r²SCAN predicts that a (20-1)-oriented surface of BiCrFO$_4$ (C2/m, No. 12) (O termination above Bi, from the bulk band edges) has an electron affinity χ of 4.72 eV. r²SCAN gives the (10-10) surface of Rb2ZrF6 (P-3m1) (ending in RbF over 2 F) a surface energy per unit area of 0.21 J m⁻².